Simulation summary

4H-SiC(0001), with one OH on each top Si atom, band of the bend of OH bonded to Si (mixed with the Si-O stretch of OH bonded to Si; the lower in wavenumber of 2 such; one mode per cell) at the reacting site after the step O-H* + SiMe3(NMe2) → O-SiMe3* + HNMe2, 1.0 nm² cell / GGA-PBEsol (remark: not checked against measurements; an idealized termination; the product may have lower forms) / absolute IR intensity A per cell (E-field perpendicular to the surface) 18 km/mol
amorphous Ga-Zn-O with Ga:Zn = 1:2, Zn atom (with a share of the trapped electrons; neighbours O at 1.95, 1.97 and 2.07 Å; nearest metal Zn at 2.48 Å; 1.73 Å from the defect) at an O vacancy (charge 0; the missing O was bonded to 4 Zn; nearest metals Zn at 1.4 Å, Zn at 1.4 Å, Zn at 1.7 Å, Zn at 3.1 Å and Zn at 3.4 Å) / r²SCAN ΔSCF (remark: not checked against measurements; a learned potential made the glass) / Zn 2p XPS binding energy shift vs. the mean over Zn atoms in the defect-free film -0.02 eV
an O vacancy with added H near the interface of Si4O5N2 on Si(001), 4.7 Å into the amorphous Si4O5N2 from interface 1 / HSE06 hybrid DFT (remark: one site in one model; the defect moves or rebonds away from this site; its rebonding leaves an atom further out short of a bond; the passivant doesn't stay bonded at the defect; its depth differs with its charge; not checked against measurements) / energy gain on capture of a free H atom (positive if bound) without change of the charge state +2 2.18 eV
SiO2(101) (α-cristobalite, 4.9 single silanols/nm²), band of the O-H stretch of weakly hydrogen-bonded OH bonded to Si (the lower in wavenumber of 2 such; 4 modes per cell) at the reacting site before the step O-H* + MoOCl4 → O-MoOCl3* + HCl, 1.6 nm² cell / r²SCAN+rVV10 (remark: not checked against measurements) / absolute IR intensity A per cell (E-field perpendicular to the surface) 71 km/mol
gaseous S(O)H, name: hydridooxosulfur / binary-encounter-Bethe (BEB) theory on Hartree-Fock orbitals with an ωB97M-V threshold (remark: this method missed its lab check) / σ_max (total electron-impact ionization) 4.77 Å²
amorphous In-Ga oxide (In:Ga = 1:5), O atom (bonded to 3 Ga; 1.59 Å from the defect) at interstitial H (charge +1; as a hydroxyl; nearest metals Ga at 2.3 Å, Ga at 2.5 Å, Ga at 2.6 Å, Ga at 3.0 Å and Ga at 3.2 Å) / HSE06 on r²SCAN geometries (remark: such values missed their lab check; a learned potential made the glass) / C_Q(¹⁷O) 2.92 MHz
the gas-phase ligand exchange Ti(CH3)2Cp2 + AlCl3 → Ti(CH3)Cp2Cl + Al(CH3)Cl2 / PBE0-D3(BJ)//ωB97X-D3(BJ) (remark: not checked against measurements; the saddle lies below the separated products) / singlet TS enthalpy relative to isolated reactants (T = 298 K) -68.8 kJ mol⁻¹
F adatom on Al-terminated RuAl(100) at an F precoverage of 14.9 nm⁻², 1.07 nm² cell / rev-vdW-DF2 (remark: this method missed its lab check on clean surfaces; the surface itself rearranges; the layer rearranges into a higher form than its reference, and a lower one may exist) / surface binding energy of the adsorbate, Eb (negative if bound) -4.80 eV / shift in adsorption energy vs. the clean surface (positive if weaker) 1.13 eV